ωB97X-D3(BJ) run on the transition state of the gas-phase reaction Hf(MeCp)2(CH3)2 + Si(OH)(NH2)3 → Hf(OSi(NH2)3)(MeCp)(CH3)2 + MeCpH, singlet path; second reactant: a molecular model of a silanol on nitride; surface modeled: silicon nitride; MeCpH: 1-methylcyclopentadiene finished: magnitude of the imaginary frequency = 1305 cm-1, total Hirshfeld charge on the first reactant's atoms = -0.02 e
ωB97X-D3(BJ) run on gas-phase Ga(C₂H₅)₃ + OH → Ga(C₂H₄)(C₂H₅)₂ + H₂O abstraction transition state, reaction path with 2S+1 = 2 finished: magnitude of the imaginary frequency = 1255 cm-1, Ga-O distance (additional bond between the two reactants) = 1.98 Å, Ga-O Mayer bond order (additional bond between the two reactants) = 0.64, total Hirshfeld charge on the first reactant's atoms = 0.14 e, net spin population on the first reactant's atoms = 0.91
ωB97X-D3(BJ) run on first-order saddle point on the gas-phase ligand-exchange pathway from Pt(CH₂CHCH₂)₂ + Al(CH₃)₃ to Pt(CH₂CHCH₂)(CH₃) + Al(CH₂CHCH₂)(CH₃)₂, singlet reaction channel finished: magnitude of the imaginary frequency = 162 cm-1, Pt-Al distance (additional bond between the two reactants) = 2.53 Å, Pt-Al Mayer bond order (additional bond between the two reactants) = 0.30, total Hirshfeld charge on the first reactant's atoms = 0.20 e
ωB97X-D3(BJ) run on transition state of the gas-phase reaction Mo(MeCp)(CO)2(NO) + Si(OH)(NH2)3 → Mo(OSi(NH2)3)(CO)2(NO) + MeCpH, singlet path; second reactant: a molecular model of a silanol on nitride; surface modeled: silicon nitride; MeCpH: 1-methylcyclopentadiene (remark: another of the model's groups binds in the highest saddle, which may lie too low) finished: magnitude of the imaginary frequency = 1414 cm-1, Mo-N distance (additional bond between the two reactants) = 2.29 Å, Mo-N Mayer bond order (additional bond between the two reactants) = 0.40, total Hirshfeld charge on the first reactant's atoms = -0.08 e
ωB97X-D3(BJ) run on transition state of the gas-phase ligand exchange Si(CH3)3(N(CH3)2) + SiH2Cl2 → SiCl(CH3)3 + SiH2ClN(CH3)2, singlet reaction channel finished: magnitude of the imaginary frequency = 127 cm-1, total Hirshfeld charge on the first reactant's atoms = 0.18 e
ωB97X-D3(BJ) run on first-order saddle point on the gas-phase ligand-exchange pathway from SiH(CH₃)₃ + AlCl₃ to SiHCl(CH₃)₂ + Al(CH₃)Cl₂, singlet reaction channel finished: magnitude of the imaginary frequency = 293 cm-1, total Hirshfeld charge on the first reactant's atoms = 0.17 e
ωB97X-D3(BJ) run on the transition state of the gas-phase reaction Si(CH3)3(NHSi(CH3)3) + Si(OH)2(OSiH3)2 → Si(CH3)3(OSi(OH)(OSiH3)2) + Si(CH3)3(NH2), singlet path; second reactant: a molecular model of a geminal silanol; surface modeled: silica finished: magnitude of the imaginary frequency = 157 cm-1, total Hirshfeld charge on the first reactant's atoms = 0.35 e
ωB97X-D3(BJ) run on first-order saddle point on the gas-phase ligand-exchange pathway from BCl₃ + AlH(CH₃)₂ to BHCl₂ + Al(CH₃)₂Cl, step 2 of 2 on the singlet surface finished: magnitude of the imaginary frequency = 71 cm-1, total Hirshfeld charge on the first reactant's atoms = -0.13 e
ωB97X-D3(BJ) run on transition state of the gas-phase abstraction TiCpCl3 + CH3 → TiCpCl2 + CH3Cl, reaction path with 2S+1 = 2 finished: magnitude of the imaginary frequency = 696 cm-1, Ti-C distance (additional bond between the two reactants) = 3.96 Å, Ti-C Mayer bond order (additional bond between the two reactants) = 0.17, total Hirshfeld charge on the first reactant's atoms = -0.07 e, net spin population on the first reactant's atoms = 0.38
ωB97X-D3(BJ) run on TS for the gas-phase reaction of Si(CH₃)₃(OCH₃) with cyclo[OSiH₂OSiH₂OSiH₂] to give Si(CH₃)₃(OSiH₂OSiH₂OSiH₂OCH₃), singlet path; second reactant: a molecular model of a siloxane ring of three Si; surface modeled: silica finished: magnitude of the imaginary frequency = 120 cm-1, total Hirshfeld charge on the first reactant's atoms = 0.13 e
ωB97X-D3(BJ) run on transition state of the gas-phase ligand exchange SiCl4 + SiH2Cl2 → SiHCl3 + SiHCl3, singlet reaction channel finished: magnitude of the imaginary frequency = 148 cm-1, Si-Si distance (additional bond between the two reactants) = 2.96 Å, Si-Si Mayer bond order (additional bond between the two reactants) = 0.14, total Hirshfeld charge on the first reactant's atoms = 0.03 e
ωB97X-D3(BJ) run on the transition state of the gas-phase protolysis NbF5 + N2H4 → Nb(NH2NH)F4 + HF, singlet path finished: magnitude of the imaginary frequency = 136 cm-1, total Hirshfeld charge on the first reactant's atoms = -0.23 e
ωB97X-D3(BJ) run on the transition state of the gas-phase protolysis RhCl(CO)2 + CH3CH(CH3)OH → Rh(CH3CH(CH3)O)(CO)2 + HCl, singlet path finished: magnitude of the imaginary frequency = 72 cm-1, Rh-C distance (additional bond between the two reactants) = 2.38 Å, Rh-C Mayer bond order (additional bond between the two reactants) = 0.20, Rh-H distance (additional bond between the two reactants) = 2.05 Å, Rh-H Mayer bond order (additional bond between the two reactants) = 0.15, total Hirshfeld charge on the first reactant's atoms = -0.06 e
ωB97X-D3(BJ) run on first-order saddle point on the gas-phase ligand-exchange pathway from VOCl₃ + Si₂H₆ to VH(O)Cl₂ + SiH₃SiH₂Cl, singlet reaction channel finished: magnitude of the imaginary frequency = 283 cm-1, V-Si distance (additional bond between the two reactants) = 3.01 Å, V-Si Mayer bond order (additional bond between the two reactants) = 0.25, total Hirshfeld charge on the first reactant's atoms = -0.09 e
ωB97X-D3(BJ) run on transition state for conversion of SiCl(CH₃)₃ and HCl into SiCl₂(CH₃)₂ and CH₄ by homogeneous vapor-phase protonolysis, singlet reaction channel finished: magnitude of the imaginary frequency = 424 cm-1, Si-H distance (additional bond between the two reactants) = 1.82 Å, Si-H Mayer bond order (additional bond between the two reactants) = 0.16, total Hirshfeld charge on the first reactant's atoms = 0.26 e
ωB97X-D3(BJ) run on TS for the gas-phase reaction of H₂O with cyclo[CH₂SiH₂CH₂SiH₂] to give CH₃SiH₂CH₂SiH₂OH, singlet path; second reactant: a molecular model of a carbosilane ring of two Si; surface modeled: a low-k organosilicate finished: magnitude of the imaginary frequency = 742 cm-1, total Hirshfeld charge on the first reactant's atoms = 0.17 e
ωB97X-D3(BJ) run on transition state of the gas-phase oxidative addition Ir(acac)(CO)2 + SiH2Cl2 → IrH(SiHCl2)(acac)(CO)2, singlet path; acac: acetylacetonate finished: magnitude of the imaginary frequency = 147 cm-1, total Hirshfeld charge on the first reactant's atoms = 0.13 e
ωB97X-D3(BJ) run on transition state of the gas-phase reaction Hf(MeCp)2(CH3)2 + SiH3NHSiH3 → Hf(N(SiH3)2)(MeCp)2(CH3) + CH4, singlet path; second reactant: a molecular model of an imide bridge; surface modeled: silicon nitride finished: magnitude of the imaginary frequency = 1096 cm-1, Hf-H distance (additional bond between the two reactants) = 2.15 Å, Hf-H Mayer bond order (additional bond between the two reactants) = 0.19, total Hirshfeld charge on the first reactant's atoms = 0.13 e
ωB97X-D3(BJ) run on transition state of the gas-phase protolysis Pt(CH3)3Cp + CH3OH → Pt(CH3O)(CH3)2Cp + CH4, singlet reaction channel finished: magnitude of the imaginary frequency = 1301 cm-1, total Hirshfeld charge on the first reactant's atoms = 0.20 e
ωB97X-D3(BJ) run on transition state of the gas-phase oxidative addition RhCp + H2O → RhHCp(OH), on the triplet potential energy surface finished: magnitude of the imaginary frequency = 1104 cm-1, total Hirshfeld charge on the first reactant's atoms = 0.15 e, net spin population on the first reactant's atoms = 1.76
ωB97X-D3(BJ) run on first-order saddle point on the gas-phase addition pathway from WO₂Cl₂ + H₂O to WO(OH)₂Cl₂, singlet reaction channel finished: magnitude of the imaginary frequency = 1544 cm-1, total Hirshfeld charge on the first reactant's atoms = -0.06 e
ωB97X-D3(BJ) run on proton-transfer transition state of the gas-phase ligand exchange TaCl₅ + (CH₃)₂NNH₂ → Ta(CH₃N(CH₃)NH)Cl₄ + HCl, singlet reaction channel finished: magnitude of the imaginary frequency = 803 cm-1, total Hirshfeld charge on the first reactant's atoms = -0.28 e
ωB97X-D3(BJ) run on the transition state of the gas-phase oxidative addition Ir(EtCp) + NH3 → IrH(EtCp)(NH2), singlet path finished: magnitude of the imaginary frequency = 1263 cm-1, total Hirshfeld charge on the first reactant's atoms = -0.06 e
ωB97X-D3(BJ) run on gas-phase TaF₅ + CH₃ → TaF₄ + CH₃F abstraction transition state, reaction path with 2S+1 = 2 finished: magnitude of the imaginary frequency = 1074 cm-1, Ta-C distance (additional bond between the two reactants) = 3.46 Å, Ta-C Mayer bond order (additional bond between the two reactants) = 0.32, total Hirshfeld charge on the first reactant's atoms = -0.21 e, net spin population on the first reactant's atoms = 0.59